DFT results

crystal & symmetry & functional & remark & result \\
\hline
Br6 Cs1 La1 Na2 & R3 & r2SCAN & - & cell volume per atom 36.2 Å3/atom \\
Al6 Hf1 Os3 Ti2 & Imm2 & PBEsol & without LO-TO splitting & maximum zone-center phonon frequency (no LO-TO splitting) 401 cm^-1 \\